Simulation summary

surface step AlH(CH3)2(ads) → AlH(CH3)(ads) + CH3(ads) on Al/Ir-terminated IrAl(110) with a preadsorbed PF3 coverage of 2.9 nm⁻², cell cross-section 1.02 nm^2 | rev-vdW-DF2 (remark: the layer rearranges into a higher form than its reference, and a lower one may exist) | dTS(Al-C), breaking bond 2.88 angstrom | abs(ν_imag) at the TS, rigid slab 37 cm⁻¹ | net atomic Bader charges summed over the adsorbate in the transition state 0.54 e | E_ZPE(TS) − E_ZPE(IS) -0.03 eV
TaBr5 adsorbed on the Al-terminated (110) face of Al3Ta after preadsorption of 7.2 CH3 species per nm², cell cross-section 1.4 nm^2 | rev-vdW-DF2 (remark: this method missed its lab check on clean surfaces; an adsorbed state may be short-lived; the layer has a lower arrangement that the search missed; it binds differently on the clean surface) | ΔΔE_ads vs. clean surface (positive = weaker binding) 1.88 eV
AlN glass, reaction Al-N + H2S → Al-SH + H-N of one molecule with one Al-N bond, at one 1.81 Å bond picked for a low transition state and for a low product, with the attacked Al bonded to 4 N, and the leaving N to 4 Al at angles of 86°, 109° and 126° to the bond | transition-state theory on r²SCAN+rVV10 (remark: not checked against measurements; a learned potential made the glass; other bonds change too; may be several orders of magnitude too high; the search is unsure in glasses with a metal; the attacked bond doesn't fully break; no tunnelling or back reaction) | log10 of the first-order rate constant in s⁻¹ at 25 °C for a molecule adjacent to the bond 4.1 | decadic logarithm of the rate in s⁻¹, normalised per bond, with the dissolved molecules in equilibrium with 1 bar of gas at 25 °C -28.4
WSe2, recoiling Se atom, 2H polytype, bonded to 3 W, 150-atom cell at 0 K, at r2SCAN+rVV10's lattice, kicked along [-1 0.04 0.96 0.42], 4° from pointing at a bonded neighbour, on a line that passes 0.2 Å from the W atom 2.5 Å ahead, one trajectory after a recoil of 35.7 eV | PBEsol on r²SCAN geometries (remark: not checked against measurements) | stored energy E_stored of the displacement damage after structural relaxation 8.70 eV